{"compound": "monoclinic ZrO2", "space_group": "No. 14", "system": "defect pair of O-site F and O-site N (F_O–N_O), charge -1, spin 1/2, on the O site with 4 Zr at a mean 2.21 Å and the O site with 3 Zr at a mean 2.09 Å, about C1 symmetry, nucleus: Zr with 6 O at 2.10 to 2.30 Å and 1 F at 2.18 Å, with the most spin", "method": "DD-PBE0 on HSE06 geometries", "remark": "hardly checked against measurements for such a metal; much of the isotropic part may be the PAW potential's error; the isotropic part is numerically unsure by about 3 MHz; the orbital term is left out, and may be large; the isotropic part lacks core polarization", "a_iso(⁹¹Zr) [MHz]": 54.6}
{"compound": "HfZrO4", "space_group": "Pc", "system": "Ga on Hf's site next to a vacancy of O, polar orthorhombic phase, Hf and Zr in alternate (001) planes, charge -2, spin 1/2, on the O site with 2 Hf and 1 Zr at a mean 2.11 Å, about C1 symmetry, nucleus: Zr with 7 O at 2.05 to 2.30 Å, with the most spin", "method": "r²SCAN on HSE06 geometries", "remark": "hardly checked against measurements for such a metal; much of the isotropic part may be the PAW potential's error; the isotropic part is numerically unsure by about 3 MHz; the orbital term is left out, and may be large; the isotropic part lacks core polarization; in a test radical the isotropic part was over 25% off the all-electron value", "a_iso(⁹¹Zr) [MHz]": 24.7}